First-principles data

C<sub>2</sub>HCl<sub>5</sub> in Pnma by HSE06+D3(BJ) → calculated band gap 6.06 eV